According to transition-state theory on rev-vdW-DF2//r2SCAN+rVV10, tetrakis(tert-butoxo)hafnium adsorbed on a full inhibitor layer of acetic acid (bound by AcOH → C2H3O2* + ½ H2; 7.6 per nm²), less one molecule per cell, on bare Ru(0001) surface (1.57 nm² cell, gas at 10 Pa) (remark: not checked against measurements; with estimated vibrations) has a log10(equilibrium coverage) of the molecularly adsorbed species at 250 °C, as a fraction of sites and with reactions neglected of -12.0.
At the RPBE level, substitutional P on the Si site at the Si-terminated CoSi<sub>2</sub>(111)/Ti(0001) coincidence interface (one solute atom per 0.86 nm², matched at 7:12 surface cells, rotated by 10.9°, Ti strained by -2.2% and -2.2%) (remark: the same calculation in r2SCAN missed its lab check; an idealized interface, with no sites tried inside the Ti; the partner has distorted; the fracture surfaces are metastable; the interface was relaxed in a higher electronic state; the conductor would break within itself first) shows a ΔW<sub>sep</sub> per solute atom (Rice-Wang), solute on the Ti fracture surface, negative for embrittlement of -0.31 eV.
According to r2SCAN+rVV10, C<sub>2</sub>H<sub>6</sub> adsorbed on the α-cristobalite SiO<sub>2</sub> (101) surface (4.9 single silanols nm⁻²) (coverage 0.61 per nm², intact) has a deformation energy of the substrate of 0.00 eV, an adsorbate contribution to the deformation energy of 0.00 eV, an interaction energy of the deformed adsorbate and surface of -0.25 eV and an E<sub>c</sub>^nl contribution to E<sub>ads</sub> of -0.16 eV.
According to PBE0-D3(BJ)/SMD//B3LYP-D4 with no outer waters, the aqueous equilibrium [Pb(NH3)5]²⁺ + NH3 ⇌ [Pb(NH3)6]²⁺ (remark: the same calculation in ωB97M-V/SMD missed its lab check; the method's mean absolute error on like measurements is 8.8 log units) has a lg K for complex formation at 25 °C of -2.9.
At the optB88-vdW//r2SCAN+rVV10 level, Mo(CO)6 adsorbed on a full inhibitor layer of benzenethiol (bound by PhSH → C6H5* + S* + ½ H2; 2.0 per nm²), less one molecule per cell, on bare Mo(110) surface (1.54 nm² cell) (remark: not checked against measurements; the adsorbed molecule has taken so much charge that it has all but reacted) shows a molecular adsorption energy (negative if bound) of -4.28 eV.
According to r2SCAN with HSE06 band edges + a polaron self-interaction correction, substitutional Na on the In site (Na<sub>In</sub>) in ordered In<sub>0.125</sub>Al<sub>0.875</sub>N (Cm) (an ordered alloy) (remark: an unsure finite-size correction; such peaks were too low in GaN) has a peak photon energy emitted if electron capture by the -1 charge state is radiative of 1.59 eV.
According to HSE06 on r2SCAN geometries, an O atom (bonded to 3 In and 1 Zn; 3.03 Å from the defect) (the higher in coupling of 2 such) at interstitial H (charge -1; as H on metal; nearest metals Zn at 1.7 Å, In at 1.8 Å, Zn at 3.0 Å, In at 3.2 Å and In at 3.3 Å) in amorphous In-Zn oxide (In:Zn = 2:1) (remark: such values missed their lab check; a learned potential made the glass; usually not the lowest form at this charge) has a ¹⁷O quadrupolar coupling constant C_Q of 5.20 MHz.
At the transition-state theory on ωB97M-V//r2SCAN+rVV10 with a CCSD(T) cluster correction level, the reaction Ge-H* + AlMe3 → Ge-AlMe2* + CH4 (ligand exchange on a hydrogen-ended surface) on Ge(100)-(2×1):H, one H per surface dimer atom (1.28 nm² cell) (remark: not checked against measurements) shows a common logarithm of the rate constant in s⁻¹ for the adsorbed reactant to cross the barrier at 300 °C of 3.5 and a common logarithm of the rate constant in s⁻¹ for the adsorbed reactant to cross the barrier at 400 °C of 5.0.
At the DFT-PBEsol level, HfVSi (P4/nmm) (r2SCAN structure) shows a Fermi velocity averaged over the Fermi surface of 4.59 ×10⁵ m/s.
According to r2SCAN-D4//ωB97X-D3(BJ), ion-pair production in the gas phase (e + SeHI → SeI⁺ + H⁻ + e) (remark: not checked against measurements) has a thermochemical threshold E<sub>th</sub>(0 K) of 10.85 eV.
At the ωB97M-V//ωB97X-D3(BJ) level, the gas-phase DEA channel GaCl(NH<sub>2</sub>)<sub>2</sub> + e⁻ → GaCl(NH<sub>2</sub>)⁻ + NH<sub>2</sub> (remark: not checked against measurements) shows a thermochemical threshold E<sub>th</sub>(0 K) of 1.43 eV.
According to scalar-relativistic ωB97M-V, an isolated pair of neutral C and Cl atoms (lowest electronic state found, relative to the separate atoms) (remark: not checked against measurements) has an interatomic potential at 0.35 Å of 734.3 eV, an interatomic potential at 0.4 Å of 523.6 eV, an interatomic potential at 0.45 Å of 385.3 eV, an interatomic potential at 0.5 Å of 292.2 eV, an interatomic potential at 0.6 Å of 180.9 eV and an interatomic potential at 0.7 Å of 114.8 eV.
At the HSE06-D3(BJ)//r2SCAN+rVV10 level, the reaction MoCl5 → MoCl4* + Cl* at a full inhibitor layer of butanethiol (bound by BuSH + OH* → C4H9S* + H2O; 4.1 per nm²) on amorphous MoO<sub>3</sub>, OH coverage 4.1 nm⁻² (native MoOx model) (1.46 nm² cell) (remark: not checked against measurements; a product has no bond to the surface, and might desorb; a surface atom is drawn up, over an unknown barrier; includes a rearrangement of the surface; its electronic state is in doubt; may be too low, as electrons probably enter the slab's coarsely sampled conduction band; one patch of a glass that a learned potential made; other bonds change too) shows a ΔE, separated reactants → adsorbed products of -0.15 eV.
According to DFT-r2SCAN, a Ga atom (bonded to 4 O; 3.47 Å from the defect) at an O vacancy (charge +2; the missing O was bonded to 1 In, 1 Ga and 1 Zn; nearest metals Zn at 2.1 Å, In at 2.5 Å, Ga at 3.0 Å, Ga at 3.1 Å and Ga at 3.5 Å) in amorphous InGaZnO4 (cooled at 270 K/ps) (remark: such values missed their lab check; a learned potential made the glass) has a C_Q(⁷¹Ga) of -22.6 MHz and an electric field gradient asymmetry parameter of 0.63.
According to DFT-HSE06, substitutional Zn on the In site (Zn<sub>In</sub>) in bixbyite indium oxide (charge 0, spin 1/2, on the In site with 6 O at a mean 2.19 Å, about C2 symmetry, nucleus: In with 6 O at 2.12 to 2.24 Å, 4.93 Å from the atom with the most spin, mean of 2 alike) (remark: a lower, rearranged state exists; the isotropic part lacks core polarization) has an isotropic hyperfine coupling constant a<sub>iso</sub> for ¹¹⁵In of -15.8 MHz and an anisotropic ¹¹⁵In hyperfine interaction constant b (A∥ = a + 2b) of 0.55 MHz.
According to optB88-vdW//r2SCAN+rVV10, tetrakis(dimethylamido)hafnium adsorbed on a full inhibitor layer of butanoic acid (bound by nPrCOOH → C4H7O* + O* + ½ H2; 4.0 per nm²), less one molecule per cell, on bare W(110) (1.48 nm² cell) (remark: not checked against measurements) has a molecular adsorption energy (negative if bound) of -1.52 eV.